DFT results

GdPtSb (space group #216), T/K = 600
functional: DFT (r2SCAN)
frequency at 50% cumulative lattice thermal conductivity: 45 cm^-1
frequency at 90% cumulative lattice thermal conductivity: 141 cm^-1